At the DFT-r2SCAN level, an O atom (bonded to 1 Ga and 2 Zn; 3.23 Å from the defect) at an O vacancy (charge 0; the missing O was bonded to 1 In, 1 Ga and 1 Zn; nearest metals Ga at 1.5 Å, In at 1.9 Å, Zn at 2.5 Å, Ga at 3.4 Å and Zn at 3.5 Å) in amorphous InGaZnO_x (In/Ga/Zn molar ratio 2/1/1) (remark: not checked against measurements; a learned potential made the glass; with the core hole its sign may differ) shows an initial-state oxygen 1s core-electron binding energy minus its mean value in the film without defects of -0.17 eV and an initial-state O 1s core-level shift (CLS) from the same atom's binding energy in the pristine structure of 0.17 eV. At the DFT-r2SCAN level, an O atom (bonded to 2 In, 1 Ga and 1 Zn; 3.35 Å from the defect) at interstitial H (charge +1; as a hydroxyl; nearest metals Zn at 2.3 Å, Zn at 2.5 Å, Zn at 2.5 Å, In at 2.6 Å and In at 2.7 Å) in amorphous InGaZnO_x (In/Ga/Zn molar ratio 3/1/2) (remark: not checked against measurements; a learned potential made the glass; without the cell's charged background, about 0.2 eV higher per unit of positive charge; with the core hole its sign may differ) shows an initial-state oxygen 1s core-electron binding energy minus its mean value in the film without defects of 0.03 eV and an initial-state O 1s core-level shift (CLS) from the same atom's binding energy in the pristine structure of 0.05 eV. At the DFT-r2SCAN level, an O atom (bonded to 2 In and 1 Zn; 3.98 Å from the defect) at an O vacancy (charge +2; the missing O was bonded to 2 In, 1 Ga and 1 Zn; nearest metals Ga at 2.1 Å, In at 2.2 Å, In at 2.7 Å, Zn at 2.9 Å and Ga at 3.1 Å) in a-InGaZnO4 at a low density of 4.75 g/cm³ (remark: not checked against measurements; a learned potential made the glass; includes a lasting rearrangement of the glass; without the cell's charged background, about 0.2 eV higher per unit of positive charge; with the core hole its sign may differ) shows an initial-state oxygen 1s core-electron binding energy minus its mean value in the film without defects of 0.16 eV and an initial-state O 1s core-level shift (CLS) from the same atom's binding energy in the pristine structure of 0.30 eV. According to DFT-r2SCAN, an O atom (bonded to 1 Ga and 3 Zn; 3.94 Å from the defect) at interstitial H (charge -1; as a hydroxyl; nearest metals Zn at 2.4 Å, Zn at 2.5 Å, Zn at 2.6 Å, Ga at 2.6 Å and Zn at 3.0 Å) in amorphous InGaZnO_x (In/Ga/Zn molar ratio 1/3/6) (remark: not checked against measurements; a learned potential made the glass; metals trap two of the electrons, and in HSE06 such forms are almost never as stable as charge +1; includes a lasting rearrangement of the glass; without the cell's charged background, about 0.2 eV higher per unit of positive charge; with the core hole its sign may differ) has an initial-state oxygen 1s core-electron binding energy minus its mean value in the film without defects of 0.27 eV and an initial-state O 1s core-level shift (CLS) from the same atom's binding energy in the pristine structure of -0.12 eV. According to DFT-r2SCAN, an O atom (neighbours Ga at 1.86 Å (which has 4 O), In at 2.13 Å (5 O), In at 2.23 Å (5 O), In at 2.31 Å (6 O); 2.62 Å from the defect) at an O vacancy (charge +2; the missing O was bonded to 1 In and 2 Ga; nearest metals Ga at 2.0 Å, In at 2.4 Å, Ga at 2.6 Å, Zn at 2.6 Å and In at 3.2 Å) in amorphous In-Ga-Zn oxide (In:Ga:Zn = 1:2:1) (remark: not checked against measurements; a learned potential made the glass; includes a lasting rearrangement of the glass; without the cell's charged background, about 0.2 eV higher per unit of positive charge; with the core hole its sign may differ) has an initial-state oxygen 1s core-electron binding energy minus its mean value in the film without defects of 0.44 eV and an initial-state O 1s core-level shift (CLS) from the same atom's binding energy in the pristine structure of 0.70 eV. According to DFT-r2SCAN, an O atom (bonded to 1 In and 3 Zn; 3.22 Å from the defect) at an O vacancy (charge 0; the missing O was bonded to 1 In and 3 Zn; nearest metals Zn at 1.5 Å, Zn at 1.7 Å, Zn at 1.7 Å, Zn at 2.7 Å and In at 3.0 Å) in amorphous In-Zn-O with In:Zn = 1:1 (remark: not checked against measurements; a learned potential made the glass; it may ionize in a larger cell; includes a lasting rearrangement of the glass; with the core hole its sign may differ) has an initial-state oxygen 1s core-electron binding energy minus its mean value in the film without defects of 0.35 eV and an initial-state O 1s core-level shift (CLS) from the same atom's binding energy in the pristine structure of 0.01 eV. At the DFT-r2SCAN level, an O atom (bonded to 3 In and 1 Ga; 2.73 Å from the defect) at interstitial H (charge -1; as H on metal; nearest metals Zn at 1.6 Å, In at 1.8 Å, In at 3.0 Å, Ga at 3.2 Å and In at 3.2 Å) in amorphous InGaZnO_x (In/Ga/Zn molar ratio 4/1/1) (remark: not checked against measurements; a learned potential made the glass; usually not the lowest form at this charge; without the cell's charged background, about 0.2 eV higher per unit of positive charge; with the core hole its sign may differ) shows an initial-state oxygen 1s core-electron binding energy minus its mean value in the film without defects of 0.38 eV and an initial-state O 1s core-level shift (CLS) from the same atom's binding energy in the pristine structure of -0.26 eV. At the DFT-r2SCAN level, an O atom (neighbours Ga at 1.89 Å (which has 5 O), Ga at 1.89 Å (4 O), Ga at 2.00 Å (4 O); 3.71 Å from the defect) at an O vacancy holding two H (charge 0; as two H on metals; the missing O was bonded to 2 Ga and 1 Zn; nearest metals Ga at 1.8 Å, Zn at 1.9 Å, Ga at 2.2 Å, Zn at 3.2 Å and Ga at 3.2 Å) in amorphous Ga-Zn oxide (Ga:Zn = 1:1) (remark: not checked against measurements; a learned potential made the glass; with the core hole its sign may differ) shows an initial-state oxygen 1s core-electron binding energy minus its mean value in the film without defects of 0.17 eV and an initial-state O 1s core-level shift (CLS) from the same atom's binding energy in the pristine structure of 0.92 eV. At the DFT-r2SCAN level, an O atom (bonded to 4 Zn; 3.17 Å from the defect) at interstitial H (charge +1; as a hydroxyl; nearest metals Zn at 2.3 Å, Ga at 2.4 Å, Ga at 2.8 Å, Zn at 3.0 Å and Zn at 3.1 Å) in amorphous Ga-Zn oxide (Ga:Zn = 1:2) (remark: not checked against measurements; a learned potential made the glass; includes a lasting rearrangement of the glass; without the cell's charged background, about 0.2 eV higher per unit of positive charge; with the core hole its sign may differ) shows an initial-state oxygen 1s core-electron binding energy minus its mean value in the film without defects of 0.26 eV and an initial-state O 1s core-level shift (CLS) from the same atom's binding energy in the pristine structure of -0.05 eV. At the DFT-r2SCAN level, an O atom (bonded to 2 Ga and 1 Zn; 3.79 Å from the defect) at an O vacancy holding one H (charge -1; as H on metal; the missing O was bonded to 2 Ga and 1 Zn; nearest metals Ga at 1.4 Å, Zn at 1.5 Å, Ga at 2.1 Å, Zn at 3.1 Å and Ga at 3.3 Å) in amorphous Ga-Zn-O with Ga:Zn = 2:1 (remark: not checked against measurements; a learned potential made the glass; metals trap two of the electrons, and in HSE06 such forms are almost never as stable as charge +1; without the cell's charged background, about 0.2 eV higher per unit of positive charge; with the core hole its sign may differ) shows an initial-state oxygen 1s core-electron binding energy minus its mean value in the film without defects of -0.56 eV and an initial-state O 1s core-level shift (CLS) from the same atom's binding energy in the pristine structure of -0.06 eV. At the DFT-r2SCAN level, an O atom (bonded to 3 In; 2.02 Å from the defect) at an O vacancy holding two H (charge +2; as one H on metal and a hydroxyl; the missing O was bonded to 4 In; nearest metals In at 2.0 Å, In at 2.1 Å, In at 2.7 Å, In at 2.8 Å and In at 3.8 Å) in In2O3 in the amorphous state (remark: not checked against measurements; a learned potential made the glass; without the cell's charged background, about 0.2 eV higher per unit of positive charge; with the core hole its sign may differ) shows an initial-state oxygen 1s core-electron binding energy minus its mean value in the film without defects of -0.07 eV and an initial-state O 1s core-level shift (CLS) from the same atom's binding energy in the pristine structure of 0.21 eV. According to DFT-r2SCAN, an O atom (neighbours Ga at 1.88 Å (which has 5 O), Ga at 2.10 Å (5 O), In at 2.27 Å (6 O), In at 2.36 Å (4 O); 1.99 Å from the defect) at an O vacancy holding one H (charge -1; as H on metal; the missing O was bonded to 1 In, 1 Ga and 2 Zn; nearest metals Ga at 1.5 Å, Zn at 1.9 Å, Zn at 2.6 Å, In at 2.7 Å and Ga at 3.6 Å) in amorphous InGaZnO_x (In/Ga/Zn molar ratio 1/3/2) (remark: not checked against measurements; a learned potential made the glass; it may ionize in a larger cell; metals trap two of the electrons, and in HSE06 such forms are almost never as stable as charge +1; without the cell's charged background, about 0.2 eV higher per unit of positive charge; with the core hole its sign may differ) has an initial-state oxygen 1s core-electron binding energy minus its mean value in the film without defects of -0.61 eV and an initial-state O 1s core-level shift (CLS) from the same atom's binding energy in the pristine structure of -0.99 eV. According to DFT-r2SCAN, an O atom (bonded to 2 In and 1 Ga; 3.44 Å from the defect) at an O vacancy (charge 0; the missing O was bonded to 1 In and 2 Ga; nearest metals In at 1.7 Å, Ga at 1.8 Å, Ga at 2.5 Å, Ga at 3.3 Å and In at 3.4 Å) in amorphous In-Ga oxide (In:Ga = 2:1) (remark: not checked against measurements; a learned potential made the glass; includes a lasting rearrangement of the glass; with the core hole its sign may differ) has an initial-state oxygen 1s core-electron binding energy minus its mean value in the film without defects of -0.37 eV and an initial-state O 1s core-level shift (CLS) from the same atom's binding energy in the pristine structure of -0.05 eV. According to DFT-r2SCAN, an O atom (neighbours In at 2.03 Å (which has 6 O), In at 2.08 Å (6 O), Zn at 2.11 Å (5 O), In at 2.27 Å (6 O)) in amorphous InGaZnO_x (In/Ga/Zn molar ratio 5/1/3) (defect-free quenched configuration #2) (remark: not checked against measurements; a learned potential made the glass) has an initial-state oxygen 1s core-electron binding energy minus its mean value in the film without defects of 0.11 eV. According to DFT-r2SCAN, an O atom (bonded to 2 In and 2 Zn; 2.82 Å from the defect) at an O vacancy holding one H (charge +1; as H on metal; the missing O was bonded to 1 In and 3 Zn; nearest metals Zn at 1.9 Å, Zn at 1.9 Å, Zn at 2.5 Å, In at 2.7 Å and In at 3.3 Å) in amorphous In-Zn-O with In:Zn = 1:3 (remark: not checked against measurements; a learned potential made the glass; the structure isn't a minimum in HSE06; without the cell's charged background, about 0.2 eV higher per unit of positive charge; with the core hole its sign may differ) has an initial-state oxygen 1s core-electron binding energy minus its mean value in the film without defects of 0.04 eV and an initial-state O 1s core-level shift (CLS) from the same atom's binding energy in the pristine structure of 0.01 eV. According to DFT-r2SCAN, an O atom (bonded to 3 In and 1 Ga; 3.73 Å from the defect) at interstitial H (charge -1; as a hydroxyl; nearest metals Zn at 2.4 Å, Zn at 2.5 Å, In at 2.8 Å, In at 2.9 Å and In at 2.9 Å) in amorphous InGaZnO_x (In/Ga/Zn molar ratio 2/2/1) (remark: not checked against measurements; a learned potential made the glass; metals trap two of the electrons, and in HSE06 such forms are almost never as stable as charge +1; includes a lasting rearrangement of the glass; without the cell's charged background, about 0.2 eV higher per unit of positive charge; with the core hole its sign may differ) has an initial-state oxygen 1s core-electron binding energy minus its mean value in the film without defects of 0.23 eV and an initial-state O 1s core-level shift (CLS) from the same atom's binding energy in the pristine structure of 0.00 eV. At the DFT-r2SCAN level, an O atom (bonded to 4 In; 3.66 Å from the defect) at interstitial H (charge -1; as a hydroxyl; nearest metals In at 2.6 Å, Ga at 2.6 Å, Ga at 2.8 Å, In at 2.8 Å and In at 3.1 Å) in amorphous InGaZnO_x (In/Ga/Zn molar ratio 10/1/1) (remark: not checked against measurements; a learned potential made the glass; it may ionize in a larger cell; metals trap two of the electrons, and in HSE06 such forms are almost never as stable as charge +1; includes a lasting rearrangement of the glass; without the cell's charged background, about 0.2 eV higher per unit of positive charge; with the core hole its sign may differ) shows an initial-state oxygen 1s core-electron binding energy minus its mean value in the film without defects of 0.64 eV and an initial-state O 1s core-level shift (CLS) from the same atom's binding energy in the pristine structure of -0.58 eV. At the DFT-r2SCAN level, interstitial H (charge -1; with two electrons trapped on metals) in amorphous Ga-Zn-O with Ga:Zn = 1:5 (remark: not checked against measurements; a learned potential made the glass; without the cell's charged background, about 0.2 eV higher per unit of positive charge; with the core hole its sign may differ; some sites may ionize in a larger cell; most sites include a lasting rearrangement of the glass; most sites are probably less stable than at charge +1) shows an initial-state O 1s binding energy shift (averaged over non-hydroxyl O within 4 Å of the defect, relative to the same atoms in the defect-free structure, mean of 8 sites) of -0.05 eV, a defect-induced change in the average initial-state 1s binding energy of the same non-hydroxyl oxygen atoms within 4 Å of the defect (minimum across 8 sites) of -0.19 eV and a defect-induced change in the average initial-state 1s binding energy of the same non-hydroxyl oxygen atoms within 4 Å of the defect (maximum across 8 sites) of 0.10 eV. According to DFT-r2SCAN, an O atom (bonded to 4 In; 2.84 Å from the defect) at interstitial H (charge -1; as H on metal; nearest metals In at 1.9 Å, In at 2.3 Å, In at 2.7 Å, In at 3.2 Å and Ga at 3.4 Å) in amorphous In-Ga-O with In:Ga = 1:1 (remark: not checked against measurements; a learned potential made the glass; usually not the lowest form at this charge; without the cell's charged background, about 0.2 eV higher per unit of positive charge; with the core hole its sign may differ) has an initial-state oxygen 1s core-electron binding energy minus its mean value in the film without defects of 0.07 eV and an initial-state O 1s core-level shift (CLS) from the same atom's binding energy in the pristine structure of 0.01 eV. At the DFT-r2SCAN level, an O atom (bonded to 2 Ga and 1 Zn; 2.63 Å from the defect) at interstitial H (charge +1; as a hydroxyl; nearest metals Zn at 2.3 Å, In at 2.6 Å, In at 2.8 Å, Ga at 2.8 Å and Zn at 3.3 Å) in amorphous InGaZnO_x (In/Ga/Zn molar ratio 1/1/2) (remark: not checked against measurements; a learned potential made the glass; without the cell's charged background, about 0.2 eV higher per unit of positive charge; with the core hole its sign may differ) shows an initial-state oxygen 1s core-electron binding energy minus its mean value in the film without defects of 0.51 eV and an initial-state O 1s core-level shift (CLS) from the same atom's binding energy in the pristine structure of 0.13 eV. At the DFT-r2SCAN level, an O atom (of a hydroxyl; neighbours Ga at 1.88 Å (which has 4 O), Ga at 1.99 Å (5 O); H at 0.983 Å; 0.98 Å from the defect) at interstitial H (charge +1; as a hydroxyl; nearest metals Ga at 2.4 Å, Ga at 2.5 Å, Ga at 2.7 Å, Ga at 3.1 Å and Ga at 3.3 Å) in Ga2O3 in the amorphous state (remark: not checked against measurements; a learned potential made the glass; includes a lasting rearrangement of the glass; without the cell's charged background, about 0.2 eV higher per unit of positive charge; with the core hole its sign may differ) shows an initial-state oxygen 1s core-electron binding energy minus its mean value in the film without defects of 0.69 eV and an initial-state O 1s core-level shift (CLS) from the same atom's binding energy in the pristine structure of 0.95 eV. At the DFT-r2SCAN level, an O atom (neighbours In at 2.12 Å (which has 5 O), In at 2.13 Å (5 O), In at 2.21 Å (5 O), In at 2.44 Å (6 O); 1.59 Å from the defect) at an O vacancy (charge +2; the missing O was bonded to 3 In; nearest metals In at 2.3 Å, In at 2.4 Å, In at 2.5 Å, In at 2.8 Å and Ga at 3.7 Å) in amorphous In-Ga-O with In:Ga = 3:1 (remark: not checked against measurements; a learned potential made the glass; without the cell's charged background, about 0.2 eV higher per unit of positive charge; with the core hole its sign may differ) shows an initial-state oxygen 1s core-electron binding energy minus its mean value in the film without defects of 0.65 eV and an initial-state O 1s core-level shift (CLS) from the same atom's binding energy in the pristine structure of 1.06 eV. According to DFT-r2SCAN, an O atom (bonded to 2 In and 2 Zn; 2.76 Å from the defect) at interstitial H (charge +1; as a hydroxyl; nearest metals Ga at 2.5 Å, Zn at 2.5 Å, Zn at 2.6 Å, Zn at 2.7 Å and In at 2.8 Å) in amorphous InGaZnO_x (In/Ga/Zn molar ratio 1/1/4) (remark: not checked against measurements; a learned potential made the glass; without the cell's charged background, about 0.2 eV higher per unit of positive charge; with the core hole its sign may differ) has an initial-state oxygen 1s core-electron binding energy minus its mean value in the film without defects of 0.03 eV and an initial-state O 1s core-level shift (CLS) from the same atom's binding energy in the pristine structure of 0.07 eV. According to DFT-r2SCAN, an O atom (bonded to 3 Ga; 3.47 Å from the defect) at an O vacancy holding one H (charge +1; as H on metal; the missing O was bonded to 3 Ga; nearest metals Ga at 2.0 Å, Ga at 2.2 Å, Ga at 2.7 Å, Ga at 3.0 Å and Ga at 3.3 Å) in amorphous In-Ga oxide (In:Ga = 1:5) (remark: not checked against measurements; a learned potential made the glass; includes a lasting rearrangement of the glass; without the cell's charged background, about 0.2 eV higher per unit of positive charge; with the core hole its sign may differ) has an initial-state oxygen 1s core-electron binding energy minus its mean value in the film without defects of 0.25 eV and an initial-state O 1s core-level shift (CLS) from the same atom's binding energy in the pristine structure of 0.20 eV. At the DFT-r2SCAN level, an O atom (bonded to 2 In and 2 Zn; to 2 In and 1 Zn without the defect; 2.65 Å from the defect) at interstitial H (charge -1; as H on metal; nearest metals In at 1.8 Å, In at 2.1 Å, In at 2.7 Å, Zn at 3.1 Å and Zn at 3.4 Å) in amorphous In-Zn oxide (In:Zn = 2:1) (remark: not checked against measurements; a learned potential made the glass; usually not the lowest form at this charge; without the cell's charged background, about 0.2 eV higher per unit of positive charge; with the core hole its sign may differ) shows an initial-state oxygen 1s core-electron binding energy minus its mean value in the film without defects of 0.36 eV and an initial-state O 1s core-level shift (CLS) from the same atom's binding energy in the pristine structure of 0.20 eV. At the DFT-r2SCAN level, an O atom (bonded to 2 In and 1 Ga; 1.97 Å from the defect) at interstitial H (charge +1; as a hydroxyl; nearest metals Zn at 2.4 Å, Zn at 2.5 Å, In at 2.8 Å, Ga at 3.0 Å and In at 3.1 Å) in amorphous In-Ga-Zn oxide (In:Ga:Zn = 2:1:2) (remark: not checked against measurements; a learned potential made the glass; without the cell's charged background, about 0.2 eV higher per unit of positive charge; with the core hole its sign may differ) shows an initial-state oxygen 1s core-electron binding energy minus its mean value in the film without defects of 0.36 eV and an initial-state O 1s core-level shift (CLS) from the same atom's binding energy in the pristine structure of 0.32 eV. At the DFT-r2SCAN level, an O atom (bonded to 1 In and 2 Ga; 3.41 Å from the defect) at interstitial H (charge -1; as a hydroxyl; nearest metals Ga at 2.5 Å, Ga at 2.7 Å, In at 2.8 Å, In at 3.0 Å and Ga at 3.2 Å) in amorphous In-Ga-Zn oxide (In:Ga:Zn = 2:3:1) (remark: not checked against measurements; a learned potential made the glass; it may ionize in a larger cell; metals trap two of the electrons, and in HSE06 such forms are almost never as stable as charge +1; without the cell's charged background, about 0.2 eV higher per unit of positive charge; with the core hole its sign may differ) shows an initial-state oxygen 1s core-electron binding energy minus its mean value in the film without defects of -0.09 eV and an initial-state O 1s core-level shift (CLS) from the same atom's binding energy in the pristine structure of -0.19 eV. According to DFT-r2SCAN, an O atom (neighbours In at 2.09 Å (which has 6 O), In at 2.11 Å (6 O), In at 2.19 Å (5 O); 3.45 Å from the defect) at an O vacancy (charge 0; the missing O was bonded to 4 In; nearest metals In at 2.1 Å, In at 2.2 Å, In at 2.6 Å, In at 2.7 Å and Zn at 3.3 Å) in amorphous In-Zn-O with In:Zn = 5:1 (remark: not checked against measurements; a learned potential made the glass; the structure isn't a minimum in HSE06; with the core hole its sign may differ) has an initial-state oxygen 1s core-electron binding energy minus its mean value in the film without defects of -0.71 eV and an initial-state O 1s core-level shift (CLS) from the same atom's binding energy in the pristine structure of -0.68 eV.